DFT results

optB88-vdW gives a neutral ruthenium vacancy (V_{Ru}) in RuSr₂LiO₆ (Fm-3m, #225) (40-atom supercell) a density of states within about 0.4 eV of the Fermi energy of 0.658 states/eV per atom.
HSE06 predicts that NiPdCo₄(11-20) surface (P3m1, #156) (5.1 Å thick film) (remark: doubtful: it includes the strain energy of another functional's geometry) has a surface energy per unit area of 1.66 J/m².
LDA predicts that Sb substituting for Te in CsRbHgTe (F-43m) (1 in 8) has a calculated largest Eg near the Fermi energy of 1.246 eV and a calculated HOMO-LUMO gap of 0.000 eV.
r2SCAN predicts that Fe₆MnGe₆ (P6/mmm, #191) (remark: doubtful; without LO-TO splitting) has a maximum zone-center phonon frequency (no LO-TO splitting) of 334 cm-1.